DFT results

According to DFT-HSE06, V_Se[0] (site 3 of 4) in Pt3SnSe8 (C2/m) (24-atom cell, from the pure elements) (remark: doubtful: it includes the strain energy of another functional's geometry) has a formation energy of 2.05 eV.
According to PET-MAD-S 1.6 (machine-learned potential), V_Al[0] (site 3 of 3) in Al3Ag7 (P1) (30-atom cell, Al-rich) has a formation energy of 0.60 eV.